| Compound | Symmetry | System | Functional | γ_surf [J m⁻²] |
|---|---|---|---|---|
| GaAlS3(001) | #12 | 6.9 Å thick film | CHGNet 0.3.0 (machine-learned potential) | 0.43 |
| GeSiO4 | Pc | (010) surface, 14.3 Å film | SevenNet-0 (machine-learned potential) | 1.41 |